Computed values

At the MS1 level, Al5Co4Ir (C2/m) shows a density of states within about 0.4 eV of the Fermi level of 0.443 states/eV per atom.
According to HSE06, an As substitutional on Bi in BiC3Ti4 (P6_3/mmc) (As doping level: 12.5%) has a density of states within about 0.4 eV of the Fermi level of 0.354 states/eV per atom.
According to LAK, a neutral vacant Sn site (site 3 of 3) in GeSi6Sn3 (Cm) (30-atom host supercell) has a density of states within about 0.4 eV of the Fermi level of 0.150 states/eV per atom.
At the PBEsol level, L21 Cu2HoIn shows a density of states within about 0.4 eV of the Fermi level of 1.623 states/eV per atom, a spin polarisation near the Fermi level of -72.58 % and a largest spin moment on one atom of 3.645 μB.
According to LDA, a neutral vacant O site (site 1 of 3) in Nb2O7Sr3 (I4/mmm) (24-atom host supercell) has a density of states within about 0.4 eV of the Fermi level of 0.427 states/eV per atom.
At the r2SCAN+SOC level, a Ge substitutional on Cu in Cu3Sn (P6_3/mmc) (1 of 18 replaced) shows a density of states within about 0.4 eV of the Fermi level of 0.250 states/eV per atom.
According to rev-vdW-DF2, N substituting for C (site 2 of 4) in Ta2TiC3 (Pmmm) (16.7% N) has a density of states within about 0.4 eV of the Fermi level of 0.340 states/eV per atom.
According to r2SCAN, NbRu3Si2 (P4/mmm) (remark: doubtful) has a density of states within about 0.4 eV of the Fermi level of 0.503 states/eV per atom.
At the r2SCAN+rVV10 level, a neutral He interstitial defect in Al3Sc5 (P4/mmm) (32-atom host supercell) shows a density of states within about 0.4 eV of the Fermi level of 0.819 states/eV per atom.
At the AM05 level, C15b Cu4InYb shows a density of states within about 0.4 eV of the Fermi level of 0.461 states/eV per atom.
According to HSE03, MoCu3Se4 (P-43m) has a density of states within about 0.4 eV of the Fermi level of 0.626 states/eV per atom.
At the PBEsol level, a S substitutional on P in C3N3P2Ti8 (P-3m1) (S doping level: 25%) shows a density of states within about 0.4 eV of the Fermi level of 0.323 states/eV per atom.